[r²SCAN + SOC] C₁₃H₁₁BrN₂O (space group P1̄, triclinic): valence spin splitting = 0.00 meV, valence spin splitting coefficient α = 0.00 eV Å, conduction spin splitting = 0.00 meV, conduction spin splitting coefficient α = 0.00 eV Å
[r²SCAN + SOC] Ba₄PbSe₅ (space group I4, tetragonal): valence spin splitting = 72 meV, valence spin splitting coefficient α = 0.42 eV Å, conduction spin splitting = 12 meV
[r²SCAN + SOC] Pb₂HfS₄ (space group Pbam, orthorhombic): valence spin splitting = 0.00 meV, valence spin splitting coefficient α = 0.00 eV Å, conduction spin splitting = 0.00 meV, conduction spin splitting coefficient α = 0.00 eV Å
[r²SCAN + SOC] Suzuki phase Na₆CdCl₈: valence spin splitting = 0.00 meV, valence spin splitting coefficient α = 0.00 eV Å, conduction spin splitting = 0.00 meV, conduction spin splitting coefficient α = 0.00 eV Å
[r²SCAN + SOC] Ba3Ag3InTe6 (space group Cmc21): valence spin splitting = 0.00 meV, valence spin splitting coefficient α = 0.14 eV Å, conduction spin splitting = 0.00 meV, conduction spin splitting coefficient α = 0.24 eV Å
[r²SCAN + SOC] K₂PdBrF₃ (space group Amm2, orthorhombic): valence spin splitting = 8 meV, conduction spin splitting = 0.00 meV
[r²SCAN + SOC] CuGeON (space group Pmc2₁, orthorhombic): valence spin splitting = 6 meV, conduction spin splitting = 0.00 meV
[r²SCAN + SOC] C₈H₂₁O₄PS (space group P1̄, triclinic): valence spin splitting = 0.00 meV, valence spin splitting coefficient α = 0.00 eV Å, conduction spin splitting = 0.00 meV, conduction spin splitting coefficient α = 0.00 eV Å
[r²SCAN + SOC] K4ZnSi2O7 (space group P-1): valence spin splitting = 0.00 meV, valence spin splitting coefficient α = 0.00 eV Å, conduction spin splitting = 0.00 meV, conduction spin splitting coefficient α = 0.00 eV Å
[r²SCAN + SOC] BaSeS₂ (space group C2/c, monoclinic): valence spin splitting = 0.00 meV, valence spin splitting coefficient α = 0.00 eV Å, conduction spin splitting = 0.00 meV, conduction spin splitting coefficient α = 0.00 eV Å
[r²SCAN + SOC] Al₅As₃Se₃ (space group Pmm2, orthorhombic): valence spin splitting = 0.00 meV, valence spin splitting coefficient α = 0.05 eV Å, conduction spin splitting = 0.00 meV
[r²SCAN + SOC] Rb2SiH2F4 (space group C2/m): valence spin splitting = 0.00 meV, valence spin splitting coefficient α = 0.00 eV Å, conduction spin splitting = 0.00 meV, conduction spin splitting coefficient α = 0.00 eV Å